{"formula": "ZrCr2Se8", "sg": "P-3m1", "xc": "rVV10", "lowest optical phonon at the zone centre (negative if imaginary) [cm⁻¹]": -45.62}
{"formula": "La3Sc3P2As3Sb", "sg": "Cm", "xc": "PET-MAD-S 1.6 (machine-learned potential)", "lowest optical phonon at the zone centre (negative if imaginary) [cm⁻¹]": 59.89}
{"formula": "NpSbS", "sg": "P4/nmm", "xc": "GGA-PBEsol", "lowest optical phonon at the zone centre (negative if imaginary) [cm⁻¹]": 68.12}
{"formula": "titanium orthosilicate (TiSiO4)", "sg": "Cmmm", "xc": "GGA-PBEsol", "lowest optical phonon at the zone centre (negative if imaginary) [cm⁻¹]": 81.17}
{"formula": "Hf2Re3Fe", "sg": "R-3m", "xc": "MACE-MPA-0 (machine-learned potential)", "lowest optical phonon at the zone centre (negative if imaginary) [cm⁻¹]": 75.12}
{"formula": "Lu3CoO", "sg": "R-3c", "xc": "PET-OMat-S (machine-learned potential)", "lowest optical phonon at the zone centre (negative if imaginary) [cm⁻¹]": 44.67}
{"formula": "Ca2Co3Au", "sg": "R-3m", "xc": "HSE", "remark": "doubtful", "lowest optical phonon at the zone centre (negative if imaginary) [cm⁻¹]": 97.98}
{"formula": "CdCu8", "sg": "I4/mmm", "xc": "SevenNet-l3i5 (machine-learned potential)", "lowest optical phonon at the zone centre (negative if imaginary) [cm⁻¹]": 101.8}
{"formula": "IrCoNi4Al6", "sg": "I4mm", "xc": "PET-OMat-S (machine-learned potential)", "lowest optical phonon at the zone centre (negative if imaginary) [cm⁻¹]": 114.5}
{"formula": "KBiSn2O6", "sg": "R3", "xc": "MACE-MPA-0 (machine-learned potential)", "lowest optical phonon at the zone centre (negative if imaginary) [cm⁻¹]": 107.0}
{"formula": "CsRb3Gd4S8", "sg": "R-3m", "xc": "MACE-MPA-0 (machine-learned potential)", "lowest optical phonon at the zone centre (negative if imaginary) [cm⁻¹]": 54.21}
{"formula": "LaMn2SiGeC", "sg": "P4mm", "xc": "GGA-PBEsol", "lowest optical phonon at the zone centre (negative if imaginary) [cm⁻¹]": 157.0}
{"formula": "Cr3W6Mo2", "sg": "C2/m", "xc": "PET-OMat-S (machine-learned potential)", "lowest optical phonon at the zone centre (negative if imaginary) [cm⁻¹]": 60.88}
{"formula": "Hf5AlC2", "sg": "P-6m2", "xc": "PET-OMat-S (machine-learned potential)", "lowest optical phonon at the zone centre (negative if imaginary) [cm⁻¹]": 42.14}
{"formula": "LuAu2", "sg": "P6/mmm", "case": "+1.2% [0001] uniaxial strain", "xc": "HSE", "lowest optical phonon at the zone centre (negative if imaginary) [cm⁻¹]": 47.10}
{"formula": "Ag6CdGa", "sg": "P4/mmm", "xc": "GGA-PBEsol", "lowest optical phonon at the zone centre (negative if imaginary) [cm⁻¹]": 76.78}
{"formula": "Cd3ZnS2Te2", "sg": "Pmm2", "xc": "PET-MAD-S 1.6 (machine-learned potential)", "lowest optical phonon at the zone centre (negative if imaginary) [cm⁻¹]": 30.67}
{"formula": "Y2TiCu6", "sg": "P6/mmm", "xc": "GGA-PBEsol", "lowest optical phonon at the zone centre (negative if imaginary) [cm⁻¹]": 88.60}
{"formula": "PbSn2Se3", "sg": "P-3m1", "xc": "vdW-DF2", "lowest optical phonon at the zone centre (negative if imaginary) [cm⁻¹]": -44.36}
{"formula": "strontium squarate (SrC4O4)", "sg": "I4_1/amd", "xc": "MACE-MPA-0 (machine-learned potential)", "lowest optical phonon at the zone centre (negative if imaginary) [cm⁻¹]": 82.21}
{"formula": "HfAu4Cd", "sg": "C2/m", "xc": "MACE-MPA-0 (machine-learned potential)", "lowest optical phonon at the zone centre (negative if imaginary) [cm⁻¹]": 64.92}
{"formula": "TiAg2Al", "sg": "P4/mmm", "case": "fixed TiCu2Al cell", "xc": "GGA-PBEsol", "lowest optical phonon at the zone centre (negative if imaginary) [cm⁻¹]": 140.6}
{"formula": "SnSi5N8", "sg": "F-43m", "xc": "GGA-PBEsol", "lowest optical phonon at the zone centre (negative if imaginary) [cm⁻¹]": 220.8, "mean electronic relative permittivity": 5.745, "long-wavelength refractive index (mean over directions)": 2.397, "birefringence (extraordinary less ordinary index)": 0.000}
{"formula": "Mg3LaSc2", "sg": "P4/mmm", "xc": "SevenNet-l3i5 (machine-learned potential)", "remark": "doubtful: it relaxed to a cell whose proportions differ from the given one's by over 8%", "lowest optical phonon at the zone centre (negative if imaginary) [cm⁻¹]": 67.92}